DFT results

The recoil ejection of HfF from the surface of rearranged form of bare monoclinic HfO2(001), then modified (O replaced by 2 F: 2.8 per nm²) (kick along the outward normal to the group HfF as a whole with ligands that it shared with its neighbours, which has 4 Hf-O, 1 Hf-F and 1 F-Hf bonds to the surface and whose Hf lies 1.21 Å below the highest atom, 1.06 nm² cell at 0 K, one trajectory after a recoil of 21.16 eV) was studied in r²SCAN molecular dynamics, where its off-normal angle of the HfF2O trajectory as it gets clear of the surface equals 19 degrees, its parallel kinetic energy E∥ of HfF2O on clearing the surface equals 0.25 eV, its KE_rot + KE_vib of HfF2O as it clears the surface equals 1.19 eV, its Ek(slab) when the HfF2O gets clear of the surface equals 2.69 eV and its maximum substrate atom displacement at the moment of HfF2O escape equals 2.96 Å.